DFT results

rev-vdW-DF2 on r²SCAN+rVV10 geometries gives the reaction Zn-O + H2O → Zn-OH + H-O of one molecule with one Zn-O bond in InGaZnO4 in the amorphous state (at one representative 1.89 Å Zn–O bond, attacked Zn coordinated by 4 O, leaving O by 2 Ga and 1 Zn at 114° and 128° to that bond) (remark: the same calculation in r2SCAN+rVV10 missed its lab check on reaction energies; a learned potential made the glass; other bonds change too; the search is unsure in glasses with a metal; the attacked bond doesn't fully break) a net reaction energy E_rxn (reference: molecule in vacuum and empty glass matrix, negative values favorable) of 0.29 eV.